Fe4Pt (#87), Pt-site Zn (ZnPt), 1 in 5 by HSE → density of states N(E) averaged over approximately EF ± 0.4 eV 0.315 states/eV per atom, degree of spin polarisation around EF -28.03 %, total spin moment ms of the cell 61.38 Bohr magnetons, largest local spin magnetic moment μ_spin 3.179 Bohr magnetons
ordered LaTa2Si0.5Ge1.5C (#107) by GGA-PBEsol → density of states N(E) averaged over approximately EF ± 0.4 eV 0.538 states/eV per atom, mixing energy relative to LaTa2Si2C and LaTa2Ge2C in the P4/mmm structure -0.723 meV atom⁻¹
Hf2Ti2Al3 (Cmmm), Na substituting for Hf, 1 in 8 by GGA-PBEsol → density of states N(E) averaged over approximately EF ± 0.4 eV 0.693 states/eV per atom
Zr3InC (#221), Zr-site Nb (NbZr), 4.17% Nb by r²SCAN → density of states N(E) averaged over approximately EF ± 0.4 eV 0.524 states/eV per atom